DFT results

amorphous SiO2 with 4.1 OH per nm², carrying the product of O-H* + Ru(EtCp)(dmpd) → O-Ru(EtCp)* + Hdmpd, H2 adsorbed, 1.45 nm² cell, gas at 10 Pa / transition-state theory on ωB97M-V//r²SCAN+rVV10 (remark: not checked against measurements; one patch of a glass that a learned potential made; the precursor's own reaction is doubtful; the slab has a lower form) / base-10 logarithm of the equilibrium fractional coverage of the intact adsorbate at 250 °C, without reactions: -7.0
amorphous Si3N4 with 4.3 NH2 and 4.3 NH per nm², HfCl4 adsorbed on a full inhibitor layer of butylamine (bound by BuNH2 → C4H11N*; 1.7 per nm²), 1.16 nm² cell, gas at 10 Pa / transition-state theory on optB88-vdW//r²SCAN+rVV10 (remark: not checked against measurements; one patch of a glass that a learned potential made; the slab has a lower form; with estimated vibrations) / base-10 logarithm of the equilibrium fractional coverage of the intact adsorbate at 250 °C, without reactions: 0.0
bare W(110), aniline adsorbed, 1.13 nm² cell, gas at 10 Pa / transition-state theory on rev-vdW-DF2//r²SCAN+rVV10 (remark: this method missed its lab check on desorption) / base-10 logarithm of the equilibrium fractional coverage of the intact adsorbate at 250 °C, without reactions: 0.0
bare ruthenium(0001), trichloro(cyclopentadienyl)hafnium adsorbed on a full inhibitor layer of (dimethylamino)trimethylsilane (bound by SiMe3(NMe2) → SiC5H14N* + ½ H2; 1.9 per nm²), less one molecule per cell,, 1.57 nm² cell, gas at 10 Pa / transition-state theory on optB88-vdW//r²SCAN+rVV10 (remark: not checked against measurements; with estimated vibrations) / base-10 logarithm of the equilibrium fractional coverage of the intact adsorbate at 250 °C, without reactions: 0.0